Simulation summary

r2SCAN run on U2PH2Se in #164 finished: Vzz at the P nucleus = -0.77 ×10²¹ V/m², asymmetry parameter of the electric field gradient at P = 0.00, Vzz at the H nucleus = -0.50 ×10²¹ V/m², asymmetry parameter of the electric field gradient at H = 0.00, magnitude of CQ(H) = 0.035 MHz, highest nuclear quadrupole resonance frequency of hydrogen = 0.026 MHz
r2SCAN+rVV10 run on Sr3In2As4 in Pnnm finished: band center ε_4p − E_VBM of occupied As states = -1.84 eV